Simulation summary

formula & method & lattice constant a [Å] & lattice constant b [Å] & lattice constant c [Å] & β of the conventional cell [°] \\
\hline
double perovskite Ca2NiOsO6 & PBE+U & 5.401 & 5.618 & 9.385 & 124.8 \\